MACE-MPA-0 (machine-learned potential) predicts that tetragonal As2Cu3Pt (space group No. 115) has a mean atomic volume of 15.2 Å³/atom.

RPBE+D3 gives ZnTe (space group F-43m) a calculated energy gap of 1.24 eV. In the lab, ZnTe (F-43m) shows a band gap of 2.25 eV (zinc blende).